Calculated properties

VS (Fm-3m, no. 225) by r2SCAN (remark: not the ground state) → net magnetization 1.5 μB per atom
NbMnPtAl (F-43m, no. 216) by HSE06 → net magnetization 0.8 μB per atom